Computed values

## Hf2InNZr in #123
r2SCAN results
wavelength (dip in reflectance): 640 nm
reflectance (dip in reflectance): 41 %

## Au3Mg2Zn2 in #65
r2SCAN results
wavelength (dip in reflectance): 690 nm
reflectance (dip in reflectance): 77 %

## SbSe2 in #166
r²SCAN+rVV10 results
wavelength (dip in reflectance): 610 nm
reflectance (dip in reflectance): 29 %

## Ca2RhPd3As4 in P-4m2
r2SCAN results
wavelength (dip in reflectance): 440 nm
reflectance (dip in reflectance): 30 %

## PdZnAl4 in I41/amd
r2SCAN results
wavelength (dip in reflectance): 610 nm
reflectance (dip in reflectance): 38 %

## Ca7GeN2Sn2 in #65
r2SCAN results
wavelength (dip in reflectance): 700 nm
reflectance (dip in reflectance): 35 %

## Pd2V in #71
r2SCAN results
wavelength (dip in reflectance): 700 nm
reflectance (dip in reflectance): 59 %

## GdPo in P-6m2
r²SCAN+rVV10 results
wavelength (dip in reflectance): 390 nm
reflectance (dip in reflectance): 33 %

## YZrBi in P4/nmm
r²SCAN+rVV10 results
wavelength (dip in reflectance): 610 nm
reflectance (dip in reflectance): 38 %

## AlGaSrZn2 in #107
r2SCAN results
wavelength (dip in reflectance): 660 nm
reflectance (dip in reflectance): 43 %

## La5PtRu2 in #140
r2SCAN results
wavelength (dip in reflectance): 410 nm
reflectance (dip in reflectance): 52 %

## Cu3CoS4 in I-42m
r2SCAN results
wavelength (dip in reflectance): 670 nm
reflectance (dip in reflectance): 49 %

## MoTa7 in #166
r2SCAN results
wavelength (dip in reflectance): 560 nm
reflectance (dip in reflectance): 45 %

## MgRuGe in I4mm
r2SCAN results
wavelength (dip in reflectance): 600 nm
reflectance (dip in reflectance): 46 %

## O3SrTa in #74
r2SCAN results
wavelength (dip in reflectance): 420 nm
reflectance (dip in reflectance): 1 %

## HfZr2 in Pnma
r2SCAN results
wavelength (dip in reflectance): 690 nm
reflectance (dip in reflectance): 59 %